Q: What does DFT-r2SCAN give for P on Si's site next to interstitial H in β-Si3N4 (space group P63/m) (net spin 0 μB at charge 0 and 1 μB at charge -1) (remark: it has rearranged away from the named sites; one charge is never the lowest (negative U); such barriers missed their lab check, and real ones can be far lower)?
A: The classical h⁺ capture barrier (CCD curve crossing, q_initial = -1) is 1.08 eV.